Simulation summary

According to transition-state theory on HSE06-D3(BJ)//r2SCAN+rVV10 with a ωB97M-V cluster correction, the etch step (*O)3Si(NH2) + HF(g) + H2O(g) → (*O)3SiF + H2O(g) + NH3(g) (HF replacing NH2, with H2O as the proton's relay) on low-cristobalite SiO2(101) carrying 4.9 single silanol (≡Si–OH) sites per nm² (computational cell spanning 1.63 nm² in the surface plane) (remark: r2SCAN+rVV10 missed its lab check on barriers; a higher saddle may lie on the way; a proton is already shared or passed in the adsorbed state; other bonds change too; the products lie above the transition state) has a log10 of the rate constant of crossing the barrier in s⁻¹ (from the adsorbed state, 25 °C) of -1.9, a log10 of the rate constant of crossing the barrier in s⁻¹ (from the adsorbed state, 250 °C) of 4.2 and a log10 of the rate constant of crossing the barrier in s⁻¹ (from the adsorbed state, 600 °C) of 7.4.

According to transition-state theory on rev-vdW-DF2//r2SCAN+rVV10, the etch step (*N)2(*NH)SiH + HF(g) + NH3(g) → (*N)(*NH)SiHF + *NH + NH3(g) (HF breaking the Si-N back bond (to *N), with NH3 as the proton's relay) on β-Si3N4(0001) with 6.0 Si-H and 6.0 NH per nm² (1.50 nm² cell) (remark: r2SCAN+rVV10 missed its lab check on barriers) has a log10 of the rate constant of crossing the barrier in s⁻¹ (from the adsorbed state, 25 °C) of -5.9, a log10 of the rate constant of crossing the barrier in s⁻¹ (from the adsorbed state, 250 °C) of 1.2 and a log10 of the rate constant of crossing the barrier in s⁻¹ (from the adsorbed state, 600 °C) of 5.0.